monoclinic aluminum orthoniobate [C2/m, monoclinic] was studied in r²SCAN+SOC, where its valence-band spin splitting equals 0.00 meV, its linear-in-k valence-band spin-splitting parameter equals 0.00 eV Å, its spin-orbit-induced spin splitting in the conduction band equals 0.00 meV and its conduction band spin splitting parameter αc equals 0.00 eV Å.
orthorhombic FrTl3Br4 [Cmmm, orthorhombic] was studied in r²SCAN+SOC, where its valence-band spin splitting equals 0.00 meV, its linear-in-k valence-band spin-splitting parameter equals 0.00 eV Å, its spin-orbit-induced spin splitting in the conduction band equals 0.00 meV and its conduction band spin splitting parameter αc equals 0.00 eV Å.
Within r²SCAN+SOC, PbIn2I8 [C2/m] is found to have a valence-band spin splitting of 0.00 meV, a linear-in-k valence-band spin-splitting parameter of 0.00 eV Å, a spin-orbit-induced spin splitting in the conduction band of 0.00 meV and a conduction band spin splitting parameter αc of 0.00 eV Å.
Within r²SCAN+SOC, SeIBr [Cm] is found to have a valence-band spin splitting of 44 meV, a linear-in-k valence-band spin-splitting parameter of 0.48 eV Å and a spin-orbit-induced spin splitting in the conduction band of 25 meV.